DFT results

crystal  space group  case  theory  remark  result
hexagonal molybdenum ditelluride  -  P substituting for Mo (P_Mo), 1 in 8  HSE  doubtful: it includes the strain energy of another functional's geometry  substitution energy 3.40 eV
Rh5Ge2Si  Pbam  (100)-oriented surface, 13.4 Å film  r²SCAN  -  electron work function 4.53 eV
Zr4Ta2Si3C2  C2  -  SCAN  doubtful: it includes the strain energy of another functional's geometry  formation energy referenced to the C2/m phases of Zr4Ta2C5 and Zr4Ta2Si5 203.2 meV per atom
ScTa2Ru  Immm  (100)-oriented surface, 9.5 Å film  MACE-MPA-0 (machine-learned potential)  -  surface energy 2.34 J/m²
rocksalt lead selenide  Fm-3m  Hf substituting for Pb (Hf_Pb), 3.7% Hf  GGA-PBEsol  -  total spin moment per cell 0.029 Bohr magnetons; largest local spin magnetic moment μ_spin 0.002 Bohr magnetons
BaPdP  I41md  (100)-oriented surface, 8.7 Å film  WC  -  electron work function 2.27 eV
LaRuSi2  P21/m  Pt substituting for Ru, 1 in 8  r2SCAN+SOC  doubtful: it includes the strain energy of another functional's geometry  substitution energy -0.56 eV
Ta3W2Mo3  R-3m  -  HISS  -  near-Fermi-level density of states (DOS, window half-width ≈ 0.4 eV) 0.485 states/eV per atom
Sc6Si2C  Fm-3m  (111)-oriented surface, 10.0 Å film  HSE12s  -  near-Fermi-level density of states (DOS, window half-width ≈ 0.2 eV) 0.735 states/eV per atom
Ti2VRuO6  R3  neutral Ti-on-Ru antisite, 40-atom cell  r²SCAN  -  near-Fermi-level density of states (DOS, window half-width ≈ 0.4 eV) 0.427 states/eV per atom; spin polarization near the Fermi level 37.84 %; total spin moment per cell 11.92 Bohr magnetons; largest local spin magnetic moment μ_spin 1.993 Bohr magnetons
In3Se4  R-3m  -  BEEF-vdW  -  near-Fermi-level density of states (DOS, window half-width ≈ 0.4 eV) 0.208 states/eV per atom
Ag2In2TeSe3  C2  -  r²SCAN  -  electron effective mass 0.06 m0
Sc5TeSe5  P-1  Cl substituting for Se (Cl_Se) (site 3 of 3), 1 in 15  PET-OMat-S (machine-learned potential)  -  substitution energy 0.15 eV
Mo3Al8  C2/m  Au substituting for Al (Au_Al) (site 4 of 4), 1 in 24  TM  -  near-Fermi-level density of states (DOS, window half-width ≈ 0.4 eV) 0.327 states/eV per atom
ScSeS  C2/m  (001)-oriented surface, 20.2 Å film  r²SCAN  -  electron affinity χ 4.50 eV
NbMoPt4  Pmmm  -  GGA-PBEsol  -  589 nm reflectivity 58.89 %; n(589 nm) 4.582; absorption index k at 589 nm 3.664; n(193 nm) 1.347; absorption index k at 193 nm 2.247
Cs2Cu6S2TeSe  Cm  -  HSE  doubtful: it relaxed to a cell whose proportions differ from the given one's by over 8%  atomic volume 31.3 Å³/atom
ZrPdSb  Pnma  -  r²SCAN  -  near-Fermi-level density of states (DOS, window half-width ≈ 0.4 eV) 0.462 states/eV per atom
MnAlSi  Pnma  -  HSE  -  calculated largest energy gap near the Fermi level 1.924 eV; calculated gap between the highest occupied and lowest unoccupied levels 1.924 eV
USi2  I41/amd  -  r2SCAN+SOC  -  near-Fermi-level density of states (DOS, window half-width ≈ 0.2 eV) 1.790 states/eV per atom
Sr5Bi3  P63/mcm  Ca substituting for Sr (3-fold site), 1 in 20  r²SCAN  -  substitution energy 0.17 eV
PbBi3Fe3TiO12  P1  neutral Bi vacancy (site 2 of 3), 40-atom cell  GGA-PBEsol  not the ground state  total spin moment per cell 27 Bohr magnetons; largest local spin magnetic moment μ_spin 3.581 Bohr magnetons
Ti5Ru4Zn  P4/mmm  -  LDA  -  calculated band gap E_g 0.00 eV
La2Te3MoO12  Pnma  -  HISS  -  calculated largest energy gap near the Fermi level 5.524 eV; calculated gap between the highest occupied and lowest unoccupied levels 5.524 eV
Ti2W  I4/mmm  (110) surface, 13.5 Å film  r2SCAN+SOC  -  near-Fermi-level density of states (DOS, window half-width ≈ 0.2 eV) 1.483 states/eV per atom
IrGe2  Fm-3m  (110)-oriented surface, 12.5 Å film  r2SCAN+SOC  doubtful: it includes the strain energy of another functional's geometry  surface energy 1.12 J/m²
BiN9  P-1  O substituting for N (site 1 of 9), 1 in 36  PBEsol+D3(BJ)  doubtful: it includes the strain energy of another functional's geometry  substitution energy -0.36 eV
Ca4Ru4B3C  I4mm  -  r²SCAN  -  atomic volume 21.0 Å³/atom
cesium auride oxide  P63/mmc  -  HSE  -  calculated minimum direct energy gap 2.430 eV
Ga4AlBAs4Sb2  Cm  -  HSE  -  calculated band gap E_g 1.12 eV
CsCaInBr6  P312  Rb substituting for Cs (Rb_Cs), 1 in 6  r²SCAN  -  substitution energy 0.18 eV
HfZr2CoNi2Al3  Amm2  -  HISS  -  atomic volume 15.4 Å³/atom